Calculated properties

GFN1-xTB (tight binding) gives Ga4TiO8 in C2/m (at 4 GPa) a volume of 11.0 Å³/atom.
PET-MAD-S 1.6 (machine-learned potential) predicts that Ti2GeAs3 in P-4m2 has a volume of 16.9 Å³/atom.